DFT results

When Nb replacing Zr neighboring Sr replacing Zr (NbZr–SrZr) in m-zirconium dioxide (charge 0, spin 1/2, about C1 symmetry, nucleus: Sr with 7 O at 2.34 to 2.47 Å, part of the defect, 2.38 Å from the atom with the most spin) is calculated with r2SCAN on HSE06 geometries (remark: this charge is never the stable one; the sign means little, as η is near 1), the CQ(⁸⁷Sr) is -65.4 MHz. We ran optB88-vdW//rev-vdW-DF2 on the reaction Ti(N(CH3)2)Cp(NH)* + H* → TiCp(NH)* + HN(CH3)2* on N/Ti-terminated TiN(100) (remark: the same calculation in rev-vdW-DF2 missed its lab check; the saddle is only one stage's, and another may be higher; DFT didn't follow the whole path) and found that its activation energy relative to the separately adsorbed reactants is 1.60 eV. We ran PBEsol on HSE06 geometries on Ge replacing Al neighboring Hf replacing Al (GeAl–HfAl) in sapphire (aluminum oxide) (charge +1, spin 1/2, about C3 symmetry, nucleus: O with 4 Al at 1.86 to 1.98 Å, 4.91 Å from the atom with the most spin, mean of 3 alike) (remark: this charge is never the stable one) and found that its isotropic part of the ¹⁷O hyperfine tensor is -4.42 MHz, its ¹⁷O anisotropic hfi parameter (A∥ − a)/2 is -1.02 MHz, its ¹⁷O NQCC is 2.69 MHz and its integrated spin magnetization in the atom's Voronoi volume is 0.006 electrons. When the decomposition of WBr5* to WBr4* + Br* over silicon-terminated tetragonal WSi2(112) with preadsorbed chlorine (6.4 atoms/nm²) (in-plane cell area 1.24 nm²) is calculated with rev-vdW-DF2 (remark: the layer has a lower arrangement that the search missed; the surface itself rearranges; the layer rearranges into a higher form than its reference, and a lower one may exist; may include a further rebuilding of the surface), the transition-state W–Br bond length for the bond being broken is 3.58 Å, the magnitude of the imaginary vibrational wavenumber at the saddle point, slab kept rigid is 16 1/cm, the net Bader charge on the adsorbate in the activated complex is -0.37 e and the E_ZPE(TS) − E_ZPE(IS) is 0.00 eV. When the band of the C-C stretch of CH bonded to two C and Ru (mixed with the skeletal bend at Ru bonded to two C and 9 Ru; the 4th highest in wavenumber of 5 such; one mode per cell) at the reacting site after the step RuCp2 → Ru(C5H5)* + C5H5* on bare (0001)-oriented Ru (in-plane cell area of 1.0 nm²) is calculated with DFT (PBEsol) (remark: the product may have lower forms), the average length of the bonds undergoing the stretching vibration is 1.466 Å. We ran PBE0-D3(BJ)//ωB97X-D3(BJ) on the gas-phase oxidative addition Rh(EtCp) + HI → RhH(EtCp)I (remark: the same calculation in ωB97M-V missed its lab check on transition metals' reaction enthalpies) and found that its heat of reaction ΔH at 298 K is -244.5 kJ/mol. When zirconium diboride (P6/mmm) (AlB2-type crystal, [10-10] tensile test, cell otherwise free to relax) is calculated with r2SCAN meta-GGA (remark: not checked against measurements), the critical engineering strain εc at peak tensile stress is 10 %. We ran RPBE//rev-vdW-DF2 on the reaction MoH2Cp2* + O* → MoH2(cyclo[CCHCHCHCH])(Cp)* + OH* on Mo(110) (remark: this method puts whole depositions too far uphill; an adsorbate's ring lies on the surface, and has nearly left its metal) and found that its reaction energy with each species adsorbed separately is 0.19 eV. When As on Si's site next to F on C's site in 4H-SiC (P63mc) (4H polytype, charge 0, on the Si site with 4 C at 1.89 to 1.90 Å and the C site with 4 Si at 1.89 Å) is calculated with r2SCAN meta-GGA, the C QTAIM charge (single atom, 2.9 Å from the defect centre, lower-valued of 2 site types there) is -2.75 e, the partial charge q from Bader analysis of one C atom 2.9 Å away from the defect center, the higher in signed value of 2 types there is -2.32 e, the q_Bader(C) for one atom 3.0 Å from the defect center is -2.75 e, the q_Bader(C) for one atom 3.3 Å from the defect center is -2.64 e, the q_Bader(Si) for one atom 3.4 Å from the defect center is 2.72 e and the q_Bader(Si) for one atom 3.5 Å from the defect center is 2.72 e. When Ba replacing Hf neighboring a Li interstitial defect (Ba_{Hf}–Li_{i}) in monoclinic hafnia (P2_1/c) (charge 0, spin 1/2, about C1 symmetry, nucleus: O with 1 O at 2.06 Å and 3 Hf at 2.13 to 2.30 Å, with the most spin) is calculated with HSE06 hybrid DFT (remark: this charge is never the stable one), the site-projected net spin of p character (PAW sphere) is 0.515 electrons. When Ta(NtBu)(NEt2)3 adsorbed on bare rutile TiO2(110) (coverage 0.65 per nm², reacted: split into TaC12H29N3 (on O) and C4H10N (on Ti), 1 Ta-N bond opened) is calculated with RPBE-D3//r2SCAN+rVV10 (remark: not checked against measurements; depends on the slab's thickness; other products may be lower), the reactive adsorption energy relative to the gas-phase molecule (negative = exothermic) is -2.75 eV. When an O atom (bonded to 3 In and 1 Zn; 3.20 Å from the defect) at an O vacancy with one H 3.1 Å away (charge -1; as H on metal; the missing O was bonded to 3 In; the metals nearest to the vacant site are In at 1.5 Å, In at 2.1 Å, In at 2.4 Å, Zn at 2.4 Å and In at 3.6 Å) in amorphous In-Zn oxide (In:Zn = 2:1) is calculated with r2SCAN meta-GGA (remark: not checked against measurements; a learned potential made the glass; it may ionize in a larger cell; metals trap two of the electrons, and in HSE06 such forms are almost never as stable as charge +1; includes a lasting rearrangement of the glass; without the cell's charged background, about 0.2 eV higher per unit of positive charge; with the core hole its sign may differ), the initial-state O 1s core-level binding energy shift relative to the O average in the defect-free film is -0.01 eV and the O 1s binding energy shift without final-state effects, relative to the same atom in the absence of the defect is 0.20 eV.